First-principles data

We ran HSE on a vacancy of Sn beside an adatom of H in free-standing monolayer 1T-SnS2 (remark: such sites, shapes and spins missed their lab check) and found that its h_H above the outer atomic plane (q = +1) is 0.97 Å, its q_Bader(H), charge state +1 is 0.03 e, its net spin magnetic moment (q = 0) is 1 μ_B, its d_min(H–S) in charge state 0 is 1.35 Å, its h_H above the outer atomic plane (q = 0) is 0.92 Å and its q_Bader(H), charge state 0 is 0.02 e.